{"compound": "Mg2ScGe", "space_group": "P4/mmm, No. 123", "system": "neutral Sc vacancy defect, 32-atom cell", "method": "r2SCAN", "average outward displacement of the defect's nearest neighbors [Å]": -0.125, "largest displacement of a host atom [Å]": 0.280}
{"compound": "MgY3Cu8", "space_group": "Cm", "system": "neutral Y vacancy (next to 12 Cu, 1 Mg and 3 Y), 36-atom cell", "method": "r2SCAN", "average outward displacement of the defect's nearest neighbors [Å]": -0.062, "largest displacement of a host atom [Å]": 0.722}
{"compound": "La4As3Se", "space_group": "P2/c, No. 13", "system": "neutral As vacancy defect (site 2 of 3), 32-atom cell", "method": "r2SCAN", "average outward displacement of the defect's nearest neighbors [Å]": 0.050, "largest displacement of a host atom [Å]": 0.056}
{"compound": "Ca3MnNiO6", "space_group": "R-3c", "system": "neutral Mn-on-Ni antisite, 44-atom cell", "method": "r2SCAN", "remark": "not the ground state", "average outward displacement of the defect's nearest neighbors [Å]": 0.045, "largest displacement of a host atom [Å]": 0.092}
{"compound": "TiSnPt2S8", "space_group": "P2/m, No. 10", "system": "neutral antisite Sn on the S sublattice (site 4 of 4), 24-atom cell", "method": "r2SCAN+rVV10", "average outward displacement of the defect's nearest neighbors [Å]": -0.032, "largest displacement of a host atom [Å]": 0.198}
{"compound": "TaW3S5Se3", "space_group": "P1", "system": "neutral Se-on-S antisite (site 2 of 5), 24-atom cell", "method": "r2SCAN+D3(BJ)", "average outward displacement of the defect's nearest neighbors [Å]": 0.057, "largest displacement of a host atom [Å]": 0.069}
{"compound": "VCuAl", "space_group": "I4mm, No. 107", "system": "neutral antisite vanadium on the Al sublattice, 27-atom cell", "method": "r2SCAN", "average outward displacement of the defect's nearest neighbors [Å]": -0.011, "largest displacement of a host atom [Å]": 0.101}
{"compound": "CdAl2SnO6", "space_group": "P-3m1, No. 164", "system": "neutral O vacancy defect (next to 3 Al), 30-atom cell", "method": "r2SCAN+D3(BJ)", "average outward displacement of the defect's nearest neighbors [Å]": -0.042, "largest displacement of a host atom [Å]": 0.338}
{"compound": "CsCdBr3", "space_group": "P63/mmc", "system": "neutral Cd vacancy, 30-atom cell", "method": "r2SCAN", "average outward displacement of the defect's nearest neighbors [Å]": 0.144, "largest displacement of a host atom [Å]": 0.246}
{"compound": "GaBSb2", "space_group": "R3m, No. 160", "system": "neutral antisite Ga on the B sublattice, 28-atom cell", "method": "PBEsol", "average outward displacement of the defect's nearest neighbors [Å]": 0.260, "largest displacement of a host atom [Å]": 0.280}
{"compound": "MgFeAlO4", "space_group": "Imma, No. 74", "system": "neutral antisite Fe on the Mg sublattice, 28-atom cell", "method": "r2SCAN", "average outward displacement of the defect's nearest neighbors [Å]": -0.009, "largest displacement of a host atom [Å]": 0.038}
{"compound": "Ag11CuSn3Sb", "space_group": "Pmm2, No. 25", "system": "neutral Ag vacancy defect (site 6 of 6), 32-atom cell", "method": "r2SCAN", "average outward displacement of the defect's nearest neighbors [Å]": -0.042, "largest displacement of a host atom [Å]": 0.072}
{"compound": "CdZn2Se3", "space_group": "I-4m2", "system": "neutral Se vacancy (next to 2 Cd and 2 Zn), 30-atom cell", "method": "HSE06", "average outward displacement of the defect's nearest neighbors [Å]": -0.111, "largest displacement of a host atom [Å]": 0.718}
{"compound": "IrAsTe", "space_group": "Pmn2_1, No. 31", "system": "neutral Ir vacancy defect, 24-atom cell", "method": "r2SCAN", "average outward displacement of the defect's nearest neighbors [Å]": 0.013, "largest displacement of a host atom [Å]": 0.163}
{"compound": "RbKAuSb", "space_group": "Ama2", "system": "neutral Rb-on-K antisite, 32-atom cell", "method": "r2SCAN", "average outward displacement of the defect's nearest neighbors [Å]": 0.018, "largest displacement of a host atom [Å]": 0.137}
{"compound": "SnPt3SSe7", "space_group": "P3m1", "system": "neutral Pt vacancy (site 1 of 3), 36-atom cell", "method": "r2SCAN+D3(BJ)", "average outward displacement of the defect's nearest neighbors [Å]": -0.174, "largest displacement of a host atom [Å]": 0.508}
{"compound": "Ti2ZrMoC4", "space_group": "R3m, No. 160", "system": "neutral C vacancy defect (next to 3 Mo and 3 Ti), 32-atom cell", "method": "r2SCAN", "average outward displacement of the defect's nearest neighbors [Å]": 0.101, "largest displacement of a host atom [Å]": 0.122}
{"compound": "ordered In0.75Al0.25N", "space_group": "Pmm2, No. 25", "system": "neutral Al vacancy defect, 32-atom cell", "method": "r2SCAN", "average outward displacement of the defect's nearest neighbors [Å]": 0.391, "largest displacement of a host atom [Å]": 0.483}
{"compound": "Zr4NbCN4", "space_group": "R-3m, No. 166", "system": "neutral Zr vacancy defect (next to 6 N), 30-atom cell", "method": "r2SCAN", "average outward displacement of the defect's nearest neighbors [Å]": 0.113, "largest displacement of a host atom [Å]": 0.228}
{"compound": "cubic Laves phase PuAl2", "system": "neutral Al vacancy defect, 24-atom cell", "method": "PBEsol", "remark": "doubtful: the cell, or its vacuum, may be too small for this result", "average outward displacement of the defect's nearest neighbors [Å]": -0.535, "largest displacement of a host atom [Å]": 0.680}
{"compound": "Y2AgGa9", "space_group": "P4/mmm, No. 123", "system": "neutral Ga vacancy defect (site 2 of 4), 24-atom cell", "method": "r2SCAN", "average outward displacement of the defect's nearest neighbors [Å]": -0.056, "largest displacement of a host atom [Å]": 0.668}
{"compound": "CaMg2PBi", "space_group": "P3m1", "system": "neutral Bi vacancy, 45-atom cell", "method": "r2SCAN", "average outward displacement of the defect's nearest neighbors [Å]": -0.088, "largest displacement of a host atom [Å]": 0.480}
{"compound": "RbMnCl3", "space_group": "Pm-3m, No. 221", "system": "neutral Mn vacancy defect, 40-atom cell", "method": "PBEsol", "average outward displacement of the defect's nearest neighbors [Å]": 0.211, "largest displacement of a host atom [Å]": 0.211}
{"compound": "Hf3TiC2N2", "space_group": "P4/mmm, No. 123", "system": "neutral antisite Ti on the Hf sublattice (next to 2 C and 4 N), 32-atom cell", "method": "r2SCAN", "average outward displacement of the defect's nearest neighbors [Å]": -0.018, "largest displacement of a host atom [Å]": 0.044}
{"compound": "V14MoIr", "space_group": "P4/mmm", "system": "neutral V vacancy (site 1 of 5), 32-atom cell", "method": "r2SCAN", "average outward displacement of the defect's nearest neighbors [Å]": -0.112, "largest displacement of a host atom [Å]": 0.117}
{"compound": "Mg2Cd4SSe5", "space_group": "Pm", "system": "neutral Se vacancy (site 3 of 5), 48-atom cell", "method": "HSE06", "average outward displacement of the defect's nearest neighbors [Å]": -0.308, "largest displacement of a host atom [Å]": 0.646}
{"compound": "Ge7Si4C", "space_group": "Cm, No. 8", "system": "neutral Ge vacancy defect (site 6 of 7), 36-atom cell", "method": "r2SCAN", "average outward displacement of the defect's nearest neighbors [Å]": -0.347, "largest displacement of a host atom [Å]": 0.512}
{"compound": "FrSnBr3", "space_group": "Pm-3m, No. 221", "system": "neutral Br vacancy defect, 35-atom cell", "method": "r2SCAN", "average outward displacement of the defect's nearest neighbors [Å]": -0.214, "largest displacement of a host atom [Å]": 0.430}
{"compound": "La2Rh3Al", "space_group": "R-3m, No. 166", "system": "neutral antisite La on the Al sublattice, 24-atom cell", "method": "r2SCAN", "average outward displacement of the defect's nearest neighbors [Å]": 0.099, "largest displacement of a host atom [Å]": 0.120}
{"compound": "MgCd2Hg2S5", "space_group": "Imm2, No. 44", "system": "neutral Hg vacancy defect (site 2 of 2), 30-atom cell", "method": "r2SCAN", "average outward displacement of the defect's nearest neighbors [Å]": -0.119, "largest displacement of a host atom [Å]": 0.156}
{"compound": "CsNa2CuO2", "space_group": "I4/mmm, No. 139", "system": "neutral Cs vacancy defect, 30-atom cell", "method": "r2SCAN", "average outward displacement of the defect's nearest neighbors [Å]": -0.071, "largest displacement of a host atom [Å]": 0.208}
{"compound": "In2Al2AsSb3", "space_group": "Pm, No. 6", "system": "neutral antisite As on the Al sublattice (next to 1 As and 3 Sb), 32-atom cell", "method": "r2SCAN", "average outward displacement of the defect's nearest neighbors [Å]": 0.123, "largest displacement of a host atom [Å]": 0.234}